First-principles data

harmonic transition-state theory on RPBE//rev-vdW-DF2 gives the reaction CH3OH* → CH3O* + H* on Ru(10-15) precovered with 0.6 cymene per nm² (1.69 nm² cell, cymene: p-cymene) (remark: the search may have missed a lower arrangement of the layer) a log10(k1/s⁻¹), forward step, T = 200 °C of 7.1, a log10(k1/s⁻¹), forward step, T = 300 °C of 8.2, a log10(k1/s⁻¹), forward step, T = 400 °C of 9.0 and a lg(k_rev/s⁻¹) at 300 °C, site-normalised, unit coverages of -0.2.

harmonic transition-state theory on rev-vdW-DF2 predicts that decomposition of adsorbed CF₂C(O)O to adsorbed CF₂ and adsorbed CO₂ on the Rh(100) surface (remark: this method missed its lab check on barriers) has a log10(k1/s⁻¹), forward step, T = 200 °C of 4.8, a log10(k1/s⁻¹), forward step, T = 300 °C of 6.3, a log10(k1/s⁻¹), forward step, T = 400 °C of 7.4 and a lg(k_rev/s⁻¹) at 300 °C, site-normalised, unit coverages of 2.1.

harmonic transition-state theory on RPBE//rev-vdW-DF2 gives the reaction SiH2I2* → SiH2I* + I* on Si-terminated TaSi2(10-12) precovered with 9.2 Cl per nm² (1.53 nm² cell) (remark: the surface itself rearranges; the layer rearranges into a lower form than its reference; it may split as it lands; the layer has a lower arrangement that the search missed; the barrier may be too high, as the path starts above the reactants' lowest state; counts from the reactant's rearranged layer; the top may be too high, as its layer is in a higher form than the reactant's; may include a further rebuilding of the surface; the layer is metastable; DFT didn't follow the whole path; the reactant is unbound in this method, so this means little) a log10(k1/s⁻¹), forward step, T = 200 °C of -28.7, a log10(k1/s⁻¹), forward step, T = 300 °C of -21.7 and a log10(k1/s⁻¹), forward step, T = 400 °C of -16.7.

harmonic transition-state theory on optB88-vdW//rev-vdW-DF2 predicts that the reaction Ti(N(CH3)2)3(Cp)* + H* → Ti(N(CH3)2)2(Cp)* + HN(CH3)2* on Si/Ti-terminated C54-TiSi2(131) (axes a < b < c) (remark: the same calculation in rev-vdW-DF2 missed its lab check on barriers; an adsorbate's ring lies on the surface, and has nearly left its metal; only an estimate, as no saddle converged) has a log10 of the forward rate coefficient in s⁻¹ per surface site at 200 °C, for unit coverages of the reactants of 1.3, a log10 of the forward rate coefficient in s⁻¹ per surface site at 300 °C, for unit coverages of the reactants of 3.3 and a log10 of the forward rate coefficient in s⁻¹ per surface site at 400 °C, for unit coverages of the reactants of 4.7.

harmonic transition-state theory on r2SCAN+rVV10//rev-vdW-DF2 gives the reaction HCOOH* → HCO* + OH* on Ir(111) precovered with 2.5 Me-amd per nm² (1.61 nm² cell, Me-amd: N,N'-dimethylacetamidinate) (remark: the same calculation in rev-vdW-DF2 missed its lab check on clean surfaces' barriers) a log10(k1/s⁻¹), forward step, T = 200 °C of 8.5, a log10(k1/s⁻¹), forward step, T = 300 °C of 8.8, a log10(k1/s⁻¹), forward step, T = 400 °C of 9.0 and a lg(k_rev/s⁻¹) at 300 °C, site-normalised, unit coverages of 9.8.

harmonic transition-state theory on RPBE//rev-vdW-DF2 predicts that the reaction BH2OC(CH3)(CHC(CH3)(O))* → BHOC(CH3)(CHC(CH3)(O))* + H* on Mo(111) (remark: a lower, chelated state may have been missed) has a log10(k1/s⁻¹), forward step, T = 200 °C of 13.0, a log10(k1/s⁻¹), forward step, T = 300 °C of 13.1 and a log10(k1/s⁻¹), forward step, T = 400 °C of 13.1.

harmonic transition-state theory on RPBE//rev-vdW-DF2 predicts that AlH(CH₃)Cl* dissociating to AlH(CH₃)* + Cl* on Al/Cu-terminated θ-CuAl₂(101) has a log10(k1/s⁻¹), forward step, T = 200 °C of 11.9, a log10(k1/s⁻¹), forward step, T = 300 °C of 12.1, a log10(k1/s⁻¹), forward step, T = 400 °C of 12.2, a lg(k_rev/s⁻¹) at 300 °C, site-normalised, unit coverages of 11.2 and a reactive sticking coefficient at 300 °C (log10) of 0.0.

harmonic transition-state theory on RPBE//rev-vdW-DF2 predicts that the reaction PtO(acac)* → PtO* + acac* on Pt(111) (acac: acetylacetonate) has a log10(k1/s⁻¹), forward step, T = 200 °C of 3.9, a log10(k1/s⁻¹), forward step, T = 300 °C of 5.7, a log10(k1/s⁻¹), forward step, T = 400 °C of 7.0 and a lg(k_rev/s⁻¹) at 300 °C, site-normalised, unit coverages of 7.6.

harmonic transition-state theory on optB88-vdW//rev-vdW-DF2 gives bond cleavage in adsorbed MoOBr₄ yielding MoBr₄* + O* on the Mo/Si termination of tetragonal MoSi₂(110) (remark: the same calculation in rev-vdW-DF2 missed its lab check on barriers) a log10(k1/s⁻¹), forward step, T = 200 °C of 5.3, a log10(k1/s⁻¹), forward step, T = 300 °C of 6.6, a log10(k1/s⁻¹), forward step, T = 400 °C of 7.5, a lg(k_rev/s⁻¹) at 300 °C, site-normalised, unit coverages of 0.7 and a reactive sticking coefficient at 300 °C (log10) of 0.0.

harmonic transition-state theory on rev-vdW-DF2 gives SiBr₂CH₃(ads) → CH₃(ads) + SiBr₂(ads) on Mo₅Si₃(110) with Si termination (remark: this method missed its lab check on barriers) a log10(k1/s⁻¹), forward step, T = 200 °C of 0.3, a log10(k1/s⁻¹), forward step, T = 300 °C of 2.5, a log10(k1/s⁻¹), forward step, T = 400 °C of 4.1 and a lg(k_rev/s⁻¹) at 300 °C, site-normalised, unit coverages of 0.9.

harmonic transition-state theory on rev-vdW-DF2 predicts that the reaction Ni(CO)4* → Ni(CO)3* + CO* on Ni-terminated δ-Ni2Si(100) (axes b < a < c) precovered with 2.9 N(CH3)2 per nm² (1.05 nm² cell) (remark: this method missed its lab check on clean surfaces' barriers; the layer rearranges into a higher form than its reference, and a lower one may exist; an adsorbed state may be short-lived; it may split as it lands; the saddle is mainly another motion than the bond's breaking; may be too fast, as any rise to the separated fragments isn't counted) has a log10(k1/s⁻¹), forward step, T = 200 °C of 12.6, a log10(k1/s⁻¹), forward step, T = 300 °C of 12.6 and a log10(k1/s⁻¹), forward step, T = 400 °C of 12.6.

harmonic transition-state theory on optB88-vdW//rev-vdW-DF2 predicts that the reaction Hf(N(CH3)2)4* → Hf(N(CH3)2)3* + N(CH3)2* on Si-terminated HfSi(210) (axes b < c < a) (remark: the same calculation in rev-vdW-DF2 missed its lab check on barriers) has a log10(k1/s⁻¹), forward step, T = 200 °C of 8.4, a log10(k1/s⁻¹), forward step, T = 300 °C of 9.3, a log10(k1/s⁻¹), forward step, T = 400 °C of 9.8, a lg(k_rev/s⁻¹) at 300 °C, site-normalised, unit coverages of 2.3 and a reactive sticking coefficient at 300 °C (log10) of 0.0.